Within PBE0-D3(BJ)//ωB97X-D3(BJ), gaseous Mo(O)Me⁻ (triplet, anion of: methyloxomolybdenum) (remark: a ground state's spin is unsure) is found to have an electronic energy of the quintet relative to the triplet of -0.11 eV.
Within ωB97M-V//ωB97X-D3(BJ), gaseous RhF(NH2)⁺ (triplet, cation of: amidofluororhodium) (remark: a ground state's spin is unsure) is found to have an electronic energy of the quintet relative to the triplet of 0.28 eV.
Within ωB97M-V//ωB97X-D3(BJ), gaseous CoHF⁺ (triplet, cation of: fluorohydridocobalt) (remark: spin-contaminated) is found to have an electronic energy of the quintet relative to the triplet of 0.31 eV.
Within ωB97M-V//ωB97X-D3(BJ), gaseous Co(O2CH)2⁺ (triplet, cation of: bis(formato)cobalt) is found to have an electronic energy of the quintet relative to the triplet of 0.52 eV.
gaseous OsCp⁻ (triplet, anion of: (cyclopentadienyl)osmium) was studied in r2SCAN-D4//ωB97X-D3(BJ) (remark: a ground state's spin is unsure), where its electronic energy of the quintet relative to the triplet equals 0.21 eV.
gaseous Re(O)H (name: hydridooxorhenium) was studied in ωB97M-V//ωB97X-D3(BJ) (remark: a ground state's spin is unsure), where its electronic energy of the quintet relative to the triplet equals 0.09 eV.
Within B2GP-PLYP-D3(BJ)//ωB97X-D3(BJ), gaseous CrCl3⁺ (triplet, cation of: chromium trichloride) (remark: spin-contaminated) is found to have an electronic energy of the quintet relative to the triplet of 1.19 eV.
gaseous Re(OH)2⁺ (triplet, cation of: dihydroxorhenium) was studied in PBE0-D3(BJ)//ωB97X-D3(BJ) (remark: a ground state's spin is unsure), where its electronic energy of the quintet relative to the triplet equals -0.07 eV.
gaseous WMe3⁻ (triplet, anion of: trimethyltungsten) was studied in B2GP-PLYP-D3(BJ)//ωB97X-D3(BJ), where its electronic energy of the quintet relative to the triplet equals 0.24 eV.
Within B2GP-PLYP-D3(BJ)//ωB97X-D3(BJ), gaseous RhOF (name: fluorooxorhodium) is found to have an electronic energy of the quintet relative to the triplet of 0.51 eV.
gaseous TaH (name: tantalum monohydride) was studied in PBE0-D3(BJ)//ωB97X-D3(BJ) (remark: a ground state's spin is unsure), where its electronic energy of the quintet relative to the triplet equals -0.21 eV.
Within B2GP-PLYP-D3(BJ)//ωB97X-D3(BJ), gaseous CrBr3⁺ (triplet, cation of: chromium tribromide) (remark: a ground state's spin is unsure) is found to have an electronic energy of the quintet relative to the triplet of 0.04 eV.
gaseous NbS⁻ (triplet, anion of: niobium monosulfide) was studied in ωB97M-V//ωB97X-D3(BJ) (remark: a ground state's spin is unsure; spin-contaminated), where its electronic energy of the quintet relative to the triplet equals 0.31 eV.
gaseous Ru(MeCp)⁻ (triplet, anion of: (methylcyclopentadienyl)ruthenium) was studied in B2GP-PLYP-D3(BJ)//ωB97X-D3(BJ) (remark: a ground state's spin is unsure), where its electronic energy of the quintet relative to the triplet equals 0.21 eV.
gaseous NbFCl⁻ (triplet, anion of: chlorofluoroniobium) was studied in ωB97M-V//ωB97X-D3(BJ) (remark: a ground state's spin is unsure), where its electronic energy of the quintet relative to the triplet equals 0.34 eV.
Within r2SCAN-D4//ωB97X-D3(BJ), gaseous Co(O)H2⁻ (triplet, anion of: dihydridooxocobalt) (remark: a ground state's spin is unsure) is found to have an electronic energy of the quintet relative to the triplet of 0.12 eV.
Within B2GP-PLYP-D3(BJ)//ωB97X-D3(BJ), gaseous WHF2⁻ (triplet, anion of: difluorohydridotungsten) (remark: a ground state's spin is unsure) is found to have an electronic energy of the quintet relative to the triplet of 0.23 eV.
gaseous RuF3⁺ (triplet, cation of: ruthenium trifluoride) was studied in ωB97M-V//ωB97X-D3(BJ) (remark: a ground state's spin is unsure), where its electronic energy of the quintet relative to the triplet equals 0.12 eV.
Within r2SCAN-D4//ωB97X-D3(BJ), gaseous MoO(Me-amd)⁻ (triplet, anion of: (N,N'-dimethylacetamidinato)oxomolybdenum) (remark: a ground state's spin is unsure) is found to have an electronic energy of the quintet relative to the triplet of 0.06 eV.
Within r2SCAN-D4//ωB97X-D3(BJ), gaseous Mo(iPrCp)H (name: hydrido(isopropylcyclopentadienyl)molybdenum) (remark: a ground state's spin is unsure) is found to have an electronic energy of the quintet relative to the triplet of 0.07 eV.
gaseous WF2Cl⁻ (triplet, anion of: chlorodifluorotungsten) was studied in ωB97M-V//ωB97X-D3(BJ), where its electronic energy of the quintet relative to the triplet equals 0.20 eV.
gaseous Ta(SH)2⁻ (triplet, anion of: bis(sulfanyl)tantalum) was studied in ωB97M-V//ωB97X-D3(BJ) (remark: a ground state's spin is unsure), where its electronic energy of the quintet relative to the triplet equals 0.54 eV.
gaseous FeH(CO)2⁺ (triplet, cation of: dicarbonylhydridoiron) was studied in ωB97M-V//ωB97X-D3(BJ) (remark: a ground state's spin is unsure; a structure keeps a stray imaginary mode), where its electronic energy of the quintet relative to the triplet equals 0.05 eV.
gaseous TaMe (name: methyltantalum) was studied in B2GP-PLYP-D3(BJ)//ωB97X-D3(BJ), where its electronic energy of the quintet relative to the triplet equals 0.44 eV.
Within B2GP-PLYP-D3(BJ)//ωB97X-D3(BJ), gaseous MoCpH (name: (cyclopentadienyl)hydridomolybdenum) (remark: a ground state's spin is unsure) is found to have an electronic energy of the quintet relative to the triplet of 0.21 eV.
gaseous Fe(C6H6) (name: (benzene)iron) was studied in ωB97M-V//ωB97X-D3(BJ) (remark: spin-contaminated), where its electronic energy of the quintet relative to the triplet equals 0.34 eV.
Within ωB97M-V//ωB97X-D3(BJ), gaseous MoO(NH2)⁻ (triplet, anion of: amidooxomolybdenum) is found to have an electronic energy of the quintet relative to the triplet of 0.29 eV.
Within PBE0-D3(BJ)//ωB97X-D3(BJ), gaseous RuMeCl2⁺ (triplet, cation of: dichloro(methyl)ruthenium) (remark: a ground state's spin is unsure) is found to have an electronic energy of the quintet relative to the triplet of -0.07 eV.
gaseous Co(acac)2⁻ (triplet, anion of: bis(acetylacetonato)cobalt) was studied in PBE0-D3(BJ)//ωB97X-D3(BJ) (remark: a ground state's spin is unsure), where its electronic energy of the quintet relative to the triplet equals 0.08 eV.
Within ωB97M-V//ωB97X-D3(BJ), gaseous MoCp(NH2) (name: amido(cyclopentadienyl)molybdenum) is found to have an electronic energy of the quintet relative to the triplet of 0.27 eV.
Within PBE0-D3(BJ)//ωB97X-D3(BJ), gaseous RuCl2(OH)⁺ (triplet, cation of: dichloro(hydroxo)ruthenium) is found to have an electronic energy of the quintet relative to the triplet of 0.25 eV.
Within ωB97M-V//ωB97X-D3(BJ), gaseous RhFCl⁺ (triplet, cation of: chlorofluororhodium) (remark: a ground state's spin is unsure) is found to have an electronic energy of the quintet relative to the triplet of 0.21 eV.